DFT results

monoclinic hafnium oxide, O vacancy adjacent to a substitutional Sc impurity at the Hf site (VO–ScHf), O site surrounded by 3 Hf atoms averaging 2.08 Å away, m_tot(q = +1) = 0 μB, m_tot(q = 0) = 1 μB, q = 0 not in its ground-state configuration by r2SCAN + one-dimensional multiphonon theory with HSE06 coupling (remark: from an extrapolated curve; near or past the s-wave limit, so it only shows fast capture; such values missed their lab check badly, and real capture can be far faster) → direct multiphonon capture cross-section at 300 K (electron capture at charge +1) 4.2e-14 cm²
diamond cubic silicon in #227, substitutional S dopant adjacent to a substitutional Pt dopant (SSi–PtSi), spin-polarized, total moment 0 μB at charge state +2 and 1 μB at charge state +1 by HSE06 + one-dimensional multiphonon theory (remark: such values missed their lab check badly, and real capture can be far faster) → direct multiphonon capture cross-section at 300 K (hole capture at charge +1) 6e-17 cm², direct multiphonon capture cross-section at 150 K (hole capture at charge +1) 1e-17 cm², direct multiphonon capture cross-section at 450 K (hole capture at charge +1) 1.3e-16 cm², direct multiphonon capture coefficient at 300 K (hole capture at charge +1) 9.3e-10 cm³/s, activation energy of the capture cross-section near 300 K (hole capture at charge +1) 0.06 eV